Simulation summary

- F-43m GaAs(110) on P-4m2 AlInP2(112) [zincblende (110)], fit 2: hybrid DFT (HSE06) (remark: not checked against measurements) valence band discontinuity ΔE_v (positive if higher in GaAs) 0.63 eV, conduction band discontinuity ΔE_c (positive if higher in GaAs) -0.22 eV [measured: the interface of GaAs with In0.5Al0.5P: valence band offset 0.62 eV (GaAs's edge is the higher), conduction band offset 0.31 eV (In0.5Al0.5P's edge is the higher)]
- Fm-3m Cs2PtCl6(100) on Pbca HfO2(010): r2SCAN+rVV10 with HSE06 band edges valence band discontinuity ΔE_v (positive if higher in Cs₂PtCl₆) 0.74 eV, conduction band discontinuity ΔE_c (positive if higher in Cs₂PtCl₆) -2.12 eV
- tetragonal AlInP₂(100) [zincblende (110)] on a cubic CuBr(110) substrate: r2SCAN+rVV10 with dielectric-dependent hybrid r2SCAN band edges (remark: this method missed its lab check) valence band discontinuity ΔE_v (positive if higher in AlInP₂) 0.39 eV, conduction band discontinuity ΔE_c (positive if higher in AlInP₂) 0.09 eV
- tetragonal HgCdTe₂(100) [zincblende (110)] on a cubic SiGe(110) substrate: r2SCAN+rVV10 with HSE06 band edges valence band discontinuity ΔE_v (positive if higher in HgCdTe₂) -0.64 eV, conduction band discontinuity ΔE_c (positive if higher in HgCdTe₂) -1.21 eV